Calculated properties

LDA gives hexagonal TaGe (P63/mmc, no. 194) (remark: doubtful: it includes the strain energy of another functional's geometry) an energy relative to the P213 structure of 171.9 meV/atom. r2SCAN predicts that hexagonal RuGe (P63/mmc, no. 194) (started as wurtzite) has an energy relative to the P213 structure of 506.1 meV/atom. WC predicts that SrPtPb (P63/mmc) (remark: doubtful: it includes the strain energy of another functional's geometry) has an energy relative to the P213 structure of -53.51 meV/atom.